bixbyite In2O3 in Ia-3, Au on In's site, S6-symmetric In site, charge +2, no free-carrier scattering, 1e20 defects/cm³ by r2SCAN + T-matrix and Boltzmann transport (remark: this method missed its lab check on dopants that give free carriers; the defect's scattering is probably a little low) => lattice contribution to thermal conductivity at 300 K including boundary scattering with Lb = 20 nm 3.55 W m-1 K-1, lattice contribution to thermal conductivity at 300 K including boundary scattering with Lb = 100 nm 5.83 W m-1 K-1, lattice contribution to thermal conductivity at 300 K including boundary scattering with Lb = 1000 nm 9.74 W m-1 K-1
rock salt AlN with Mg on 16.7% of the cation sites and Ta on 8.33% of the cation sites, stress-free, one quasi-random Al36Mg8Ta4N48 cell by HSE06 on r2SCAN+rVV10 geometries (remark: this method missed its lab check) => computed band gap (counting any defect levels) 2.22 eV
substrate-free ZrO2 film 8 cation layers thick, cut parallel to the (110) plane of the monoclinic P21/c crystal, exchange of one O for 2 F on both faces, 3 per face per 39 Å² cell by r2SCAN+rVV10 (remark: not checked against measurements; the k-mesh can miss a band edge) => bulk-referenced electron affinity (average of the two surfaces) 5.57 eV
In5/Mo(110), no reaction with the surface by GGA-PBEsol (remark: the same calculation in r2SCAN+rVV10 missed its lab check; a larger cell may hold a lower, longer shape) => energy of the heaped or upright form less the flat-lying form 0.92 eV
gas-phase dissociative ionization e⁻ + SiMe3(SH) → SiMe2(SH)⁺ + CH3 + 2 e⁻ by r2SCAN-D4//ωB97X-D3(BJ) (remark: not checked against measurements) => thermochemical onset at 0 K 9.91 eV
AlN in No. 186, wurtzite, uniaxial strain perpendicular to the (11-20) plane, in-plane lattice parameters fixed by GGA-PBEsol (remark: not checked against measurements; in r2SCAN an instability sets in before the peak) => theoretical strength in uniaxial strain, taken at the first true-stress peak 48.4 GPa, engineering tensile strain at peak stress 27 %
gaseous GaCl(PH3), name: chloro(phosphine)gallium by binary-encounter-Bethe (BEB) theory on Hartree-Fock orbitals with an ωB97M-V threshold (remark: not checked against measurements) => peak electron-impact total ionization cross section (TICS) 11.4 Å², peak position of the electron-impact ionization cross section 64 eV
the aqueous cleavage of the Ge-O bond of Ge(OH)3-OSi(OH)3 (a cluster model of SiGe's oxide) by HF2⁻, 3 further explicit waters, etchant at 1 mol/L, associative path by B3LYP-D4/C-PCM (remark: this method missed its lab check) => free energy difference at 25 °C between the two points that fix the ωB97M-V barrier (upper minus lower) 28.3 kJ mol⁻¹
bare Cu2O(111), ordered monolayer of the phosphonic acid C10H6F17O3P (R-PO(OH)2 → RPO3H* + H*, R = 1H,1H,2H,2H-perfluorodecyl, H* on a surface anion), 1.61 molecules per nm², 1 per cell by BEEF-vdW on rev-vdW-DF2 geometries (remark: not checked against measurements; a non-stoichiometric surface may be more stable; protons moved, so the layer isn't quite the equation's product; includes a rearrangement of the surface) => ΔE_rxn per molecule (vs uncoated surface + gas, negative if favourable) -2.49 eV
ZrO2:Gd (Pca2₁, 6.25% cation-site substitution, 1.56% of O sites vacant for charge balance), (001) epitaxial film, -1% biaxial strain, alloy modeled by one Zr30Gd2O63 SQS by r2SCAN+rVV10 => average Bader charge of Gd 2.21 e, average Bader charge of Zr 2.68 e, average Bader charge of O -1.35 e
Al in No. 225, brittle cleavage along a (111) sheet of Ta solutes occupying Al lattice sites, Ta coverage 3.63 atoms nm⁻² or 1 per 4 primitive 1×1 cells, no net cell charge, cleavage through a 2.30 Å interlayer gap by RPBE on rescaled r2SCAN geometries (remark: not checked against measurements) => rigid ΔW_sep per Ta atom (doped minus pure crystal) 0.66 eV, maximum traction under rigid separation (estimated at the r2SCAN peak-traction opening) 13.4 GPa, estimated change in peak cohesive stress (σ_max − σ_max,pure)/σ_max,pure at the r2SCAN peak-traction opening 23.7 %
densified glassy SiO2, one Xe atom by rev-vdW-DF2 on r2SCAN+rVV10 geometries (remark: not checked against measurements; the glass is a bond-switching model) => solution energy at the most stable site (relative to the free gas, negative if bound, median of 5 cells) 0.88 eV
splitting of chemisorbed SiClI2 into adsorbed SiClI and an iodine adatom on Si-terminated C54-type TiSi2(111) by r2SCAN+rVV10//rev-vdW-DF2 (remark: not checked against measurements) => reaction energy with each species adsorbed separately -0.20 eV
(CH3)3CNH(a) → (CH3)3CN(a) + H(a) on the Si-terminated (112) face of the tetragonal polymorph of WSi2 by harmonic transition-state theory on r2SCAN+rVV10//rev-vdW-DF2 (remark: the same calculation in rev-vdW-DF2 missed its lab check on barriers) => log10(k1/s⁻¹), forward step, T = 200 °C -2.1, log10(k1/s⁻¹), forward step, T = 300 °C 0.4, log10(k1/s⁻¹), forward step, T = 400 °C 2.2, log₁₀(k_−1/s⁻¹), reverse step, per site with θ = 1 for each reacting adsorbate, T = 300 °C -0.8
Si(110) with a single hydrogen atom chemisorbed on each first-layer silicon atom, etch step (*Si)SiF3 + HF(g) → *SiH + SiF4(g) (HF breaking the last Si-Si back bond; once the site has reacted with 2 HF), simulation box with 1.25 nm² in-plane area by transition-state theory on RPBE//r2SCAN+rVV10 (remark: r2SCAN+rVV10 missed its lab check on barriers) => log10(r/s⁻¹) for barrier crossing per vacant site from the gas at 1 Torr and 25 °C -26.5, log10(r/s⁻¹) for barrier crossing per vacant site from the gas at 1 Torr and 250 °C -14.1, log10(r/s⁻¹) for barrier crossing per vacant site from the gas at 1 Torr and 600 °C -7.4
the second intermediate in the aqueous cleavage of the Si-C bond of Si(OSiH3)2(OH)-CH3 (a cluster model of a low-k organosilicate) by acid hydrolysis with H3O⁺, 3 further explicit waters, etchant at 1 mol/L, dissociative path; at this point: with the bond whole by B3LYP-D4/C-PCM => silicon–carbon separation along the bond to the leaving group 2.371 Å
appearance of Br⁺ from gaseous CdBr2 under electron impact (co-products: CdBr + 2 e⁻) by r2SCAN-D4//ωB97X-D3(BJ) (remark: not checked against measurements) => thermochemical onset at 0 K 15.22 eV
intermediate of the gas-phase ligand exchange Ir(acac)(cod) + BH3 → IrH(cod) + BH2OC(CH3)(CHC(CH3)(O)), singlet, with both the old and the new bonds; acac: acetylacetonate, cod: 1,5-cyclooctadiene by ωB97X-D3(BJ) => Ir–O distance (bond broken in the reaction) 2.09 Å, bond order (Mayer) of the Ir–O bond broken on going from reactants to products 0.32, B–H distance (bond broken in the reaction) 1.30 Å, bond order (Mayer) of the B–H bond broken on going from reactants to products 0.71, Ir–H separation for the bond created by the reaction 1.86 Å, Mayer bond order for the iridium–hydrogen bond established in the course of the reaction 0.27
W in No. 229, self-supporting film (orientation (110), thickness 0.67 nm), 3-monolayer film, J ∥ [001], 300 K by PBEsol on rescaled r2SCAN geometries (remark: not checked against measurements) => Sharvin conductance per unit width with EF shifted by -0.2 eV 14.3 G₀/nm, Sharvin conductance per unit width with EF shifted by -0.1 eV 13.5 G₀/nm, Sharvin conductance per unit width with EF shifted by +0.1 eV 11.3 G₀/nm, Sharvin conductance per unit width with EF shifted by +0.2 eV 11.1 G₀/nm
Ce-doped polar orthorhombic HfO2 (Pca2₁) with Ce on 6.25% of cation sites, epitaxial constraint: polar phase (111), biaxial strain +2%, orientation of lowest energy for this phase, 1 SQS, Hf30Ce2O64 by r2SCAN+rVV10 => average volume per cation 34.42 Å³, mean of the two in-plane normal stresses (positive in tension) 7.1 GPa
beta-Ga2O3, Ga monovacancy, charge -2, spin 1/2, on the Ga site with 4 O at a mean 1.84 Å, about Cs symmetry, nucleus: O with 4 Ga at 1.87 to 2.10 Å, 2.72 Å from the atom with the most spin, mean of 2 alike by PBEsol on HSE06 geometries (remark: the state is in doubt) => Fermi contact hyperfine coupling a_iso of ¹⁷O -1.86 MHz, uniaxial hyperfine constant b of the oxygen-17 nucleus (A∥ = a + 2b) -7.56 MHz, ¹⁷O quadrupole coupling constant -2.18 MHz, atomic spin population (Voronoi partitioning) 0.043 electrons
a-InGaZnO (In:Ga:Zn = 10:1:1), In atom (bonded to 5 O at 2.07 to 2.36 Å), quenched sample no. 3, free of defects by r²SCAN (remark: such values missed their lab check, which had only other elements; a learned potential made the glass) => ¹¹⁵In quadrupolar coupling constant C_Q -131 MHz, η (EFG) 0.73
e + SnFCl → F + SnCl+ + 2e (dissociative ionization, gas phase) by ωB97M-V//ωB97X-D3(BJ) (remark: not checked against measurements) => thermochemical onset at 0 K 12.23 eV
aqueous conversion of [Ge(C6H5O7)(OH)2(H2O)]⁻ (octahedral, singlet, ligand bound by 1 alcohol O and 2 carboxyl O, protonated at carboxyl O) to [Ge(C6H6O7)(OH)3]⁻ (trigonal bipyramidal, singlet, ligand bound by 1 alcohol O and 1 carboxyl O, protonated at carboxyl O ×2), balanced by liquid water; ligand, in any protonation state: citrate by ωB97M-V/SMD//B3LYP-D4 with no outer waters (remark: not checked against measurements) => standard Gibbs free energy change at 25 °C 2.3 kJ mol⁻¹
Al2Au in No. 225, isostructural with calcium fluoride by r²SCAN => Bader charge of Al (on the site beside 4 Au and 6 Al) 1.83 e, Bader charge of Au (on the site beside 8 Al) -3.66 e
tetragonal (P42/nmc) ZrO2 with Y on 6.25% of the cation sites and compensating vacancies on 1.56% of the O sites, clamped to the polar phase's (001) plane at -3% biaxial strain, in its own lowest orientation, one quasi-random Zr30Y2O63 cell by GGA-PBEsol (remark: the same calculation in r2SCAN+rVV10 missed its lab check) => energy above the polar Pca2_1 film -35.5 meV per formula unit
Al substituting for Sc at the Σ5 (210)[001] symmetric tilt grain boundary in L12 Al3Sc, one antisite atom per 1.12 nm² by r²SCAN (remark: not checked against measurements) => Rice-Wang Δ(2γ_int) per antisite atom, negative if embrittling, for the as-cleaved site of the antisite atom -0.10 eV, change in the work of separation per area (antisite atom left where the cleavage finds it) -0.01 J/m², free-surface segregation energy from a substitutional site in bulk Al3Sc (negative if bound) (antisite atom left where the cleavage finds it) -0.55 eV
rs-AlN with 16.7 cation% Mg and 16.7 cation% Zr, zero stress, one Al32Mg8Zr8N48 special quasirandom structure (SQS) by r2SCAN+rVV10 => average Bader charge of Al 2.53 e, average Bader charge of Zr 2.35 e, average Bader charge of Mg 1.71 e, average Bader charge of N -2.36 e
the gas-phase dissociative electron attachment e⁻ + GaH(NH2) → GaH⁻ + NH2 by CCSD(T)//ωB97X-D3(BJ) (remark: not checked against measurements) => thermochemical onset at 0 K 2.05 eV
amorphous InGaZnO4 of low density (5.24 g/cm³), 24 In atoms, defect-free, quenched sample 6 by LAK on r2SCAN geometries (remark: such values missed their lab check, which had only other elements; a learned potential made the glass) => overall mean magnitude of the ¹¹⁵In NMR quadrupolar coupling C_Q 216 MHz, magnitude of the ¹¹⁵In quadrupole coupling constant C_Q averaged over the 16 atoms with 5 O nearest neighbors 235 MHz, magnitude of the ¹¹⁵In quadrupole coupling constant C_Q averaged over the 8 atoms with 6 O nearest neighbors 177 MHz
displacement of H2O from neutral [ScF3(H2O)3] by F⁻ in water to give the [ScF4(H2O)2]⁻ anion by ωB97M-V/C-PCM//B3LYP-D4 with no outer waters (remark: the same calculation in ωB97M-V/SMD missed its lab check) => log10 K_assoc at T = 25 °C 15.9
uncovered TiN(100) compared with amorphous SiO2 having an OH density of 4.1 nm⁻², initial uptake of (1-ethyl-1,4-cyclohexadiene)(ethylbenzene)ruthenium after the inhibitor pyridine (100 Pa; a layer with a one-molecule gap in each cell wherever it stays), 10 Pa precursor partial pressure by transition-state theory on r2SCAN+rVV10 (no better than guessing on published processes) (remark: this method missed its lab check on sticking probabilities; first steps on ideal surfaces, not a film's selectivity; one patch of a glass that a learned potential made; the limits are for a further step that takes 1 s or no time; the reference surface relaxed to a lower form; the slab has a lower form; this approach missed its lab check on selectivity; uptake on SiO2 is rough; uptake on TiN(100) may be too low) => lower limit of lg(r_TiN(100)/r_SiO2) at 150 °C -51.2, lower limit of lg(r_TiN(100)/r_SiO2) at 250 °C -42.2, lower limit of lg(r_TiN(100)/r_SiO2) at 350 °C -35.6, upper limit of log10 of the uptake rate on TiN(100) over that on SiO2 at 150 °C -46.9, upper limit of log10 of the uptake rate on TiN(100) over that on SiO2 at 250 °C -35.0, upper limit of log10 of the uptake rate on TiN(100) over that on SiO2 at 350 °C -28.0